Simulation summary

the reaction cyclo[C(C(CH)(CH3))CHCHC(CH3)CHCH]* → cyclo[C(C(CH)(CH3))CHCHC(CH2)CHCH]* + H* on Ru(10-11) | r²SCAN+rVV10//rev-vdW-DF2 (remark: the same calculation in rev-vdW-DF2 missed its lab check) | activation barrier from the adsorbed reactant 0.09 eV
elementary step CH3CH2CH2* + * → CH3CHCH2* + H* on tetragonal MoSi2(112) with Si termination | r²SCAN+rVV10//rev-vdW-DF2 (remark: the same calculation in rev-vdW-DF2 missed its lab check; the barrier may be too low, as DFT didn't follow the whole path) | activation barrier from the adsorbed reactant 1.86 eV
N2H4* dissociation to NH2NH* and H* on the Mo(110) surface at a Cp precoverage of 2.3 nm⁻², 1.75 nm² cell | rev-vdW-DF2 (remark: this method missed its lab check on clean surfaces' barriers; the barrier may be too high, as the path starts above the reactants' lowest state) | activation barrier from the adsorbed reactant 0.57 eV | reverse activation barrier from the separately adsorbed products 2.01 eV
CHCCHCHC(ads) → CCHCHC(ads) + CH(ads) on NbSi2(10-12) with Si termination | RPBE//rev-vdW-DF2 (remark: the saddle has no imaginary mode on a rigid slab; the barrier may be too low, as DFT didn't follow the whole path) | activation barrier from the adsorbed reactant 1.49 eV
COH* → CO* + H* on the Al-terminated θ-CuAl2(001) surface | optB88-vdW//rev-vdW-DF2 (remark: the same calculation in rev-vdW-DF2 missed its lab check) | activation barrier from the adsorbed reactant 0.96 eV
CH3CHCH2* → CH3CHCH* + H* on Ru/Si-terminated RuSi(110) with the CsCl structure | optB88-vdW//rev-vdW-DF2 (remark: the same calculation in rev-vdW-DF2 missed its lab check) | activation barrier from the adsorbed reactant 0.92 eV | energy of the transition state relative to the gas-phase reactant 0.03 eV
the reaction CH3NCH* → CH3NC* + H* on Cu(111) | rev-vdW-DF2 (remark: this method missed its lab check) | activation barrier from the adsorbed reactant 0.95 eV
reaction Co(CO)3(NO)* → Co(CO)3* + NO* on Co/Si-terminated CoSi(100) precovered with 6.8 Cl per nm², 1.17 nm² cell | r²SCAN+rVV10//rev-vdW-DF2 (remark: the same calculation in rev-vdW-DF2 missed its lab check on clean surfaces' barriers; the surface itself rearranges; a bond is so stretched that an adsorbate may be little more than its pieces; the layer rearranges into a higher form than its reference, and a lower one may exist; the slab's lower magnetic state isn't used) | activation barrier from the adsorbed reactant 1.41 eV